Calculated properties

LiBeP in #216
functional: ensemble Monte Carlo (on r2SCAN's valleys corrected by HSE06)
electron drift velocity vd at E = 100 kV/cm: 1.72 10⁷ cm/s

Li₃InP₂ in #64
functional: ensemble Monte Carlo (on r2SCAN's valleys corrected by HSE06)
electron drift velocity vd at E = 100 kV/cm: 1.24 10⁷ cm/s